DFT results

[PET-MAD-S 1.6 (machine-learned potential)] Hf8C3As2N3 (P-3m1, #164): heat of formation = -1.41 eV per atom
[MACE-MPA-0 (machine-learned potential)] Ni2Si (P4/nmm): heat of formation = -0.48 eV per atom; vs experiment: Ni2Si (anti-PbCl2 type, low-temperature form, Pnma): formation enthalpy = -132 kJ/mol, or -0.455 eV/atom (298 K)
[LDA] Sc4IrCuAuIn (P2/m, #10) (remark: doubtful: it includes the strain energy of another functional's geometry): heat of formation = -0.67 eV per atom
[PBEsol] Sr5CaSn10 (Amm2, #38): heat of formation = -0.63 eV per atom